| Compound | System | Functional | Remark | Result |
|---|---|---|---|---|
| SiH3(NMe2) adsorbed on bare RuO2(110) | coverage 0.85 per nm², intact | vdW-DF2 | at best metastable, as a reacted form is lower in r2SCAN+rVV10 | shortest adsorbate–surface N–Ru distance 2.45 Å |
| NH2NH adsorbed on Ru(0001) precovered with 1.3 cod per nm² | 1.59 nm² cell, cod: 1,5-cyclooctadiene | rev-vdW-DF2 | - | shortest N-Ru distance (adsorbate N, surface Ru) 2.12 Å; intramolecular N–H bond length of the adsorbed species 1.03 Å; intramolecular N–N bond length of the adsorbed species 1.45 Å |